{"formula": "La3IrPd2Sn3(10-10)", "sg": "#189", "case": "13.1 Å thick", "xc": "HSE06", "E_vac − E_F [eV]": 2.62}
{"formula": "La4PAsSb2", "sg": "P2/m", "xc": "r²SCAN+D3(BJ)+SOC", "mean density of states in a window of roughly ±0.4 eV centred on E_F [states/eV per atom]": 0.131}
{"formula": "Hg2Zn5S6Se", "sg": "#8", "case": "nitrogen incorporated on the sulfur sublattice (NS) (site 1 of 6), 16.7% N substitution", "xc": "HSE06", "calculated gap between the highest occupied and lowest unoccupied levels [eV]": 0.000}
{"formula": "Cs2CaCdI6(10-10)", "sg": "#164", "case": "21.4 Å thick", "xc": "r2SCAN", "surface energy per unit area [J m-2]": 0.07}
{"formula": "Co3Ni", "sg": "#187", "xc": "HSE06", "remark": "doubtful: the run may have ended in a false, metastable or unconverged electronic or spin state", "mean density of states in a window of roughly ±0.4 eV centred on E_F [states/eV per atom]": 0.370, "degree of spin polarisation around E_F [%]": -50.24, "maximum local spin moment [Bohr magnetons]": 2.007}
{"formula": "CsRbPdSe2", "sg": "Imm2", "xc": "PET-OMAD-S (machine-learned potential)", "bulk modulus K [GPa]": 28}
{"formula": "Ba4In2O", "sg": "#11", "case": "neutral nitrogen at an interstitial site (N_i), cell size N_atoms = 28", "xc": "r2SCAN", "maximum displacement of a host atom from its unrelaxed position [angstrom]": 0.343}
{"formula": "delafossite AgAlO2", "sg": "#166", "case": "phosphorus incorporated on the oxygen sublattice (PO), site fraction 1/26", "xc": "r²SCAN+D4", "total magnetization of the cell [Bohr magnetons]": 1, "maximum local spin moment [Bohr magnetons]": 0.354}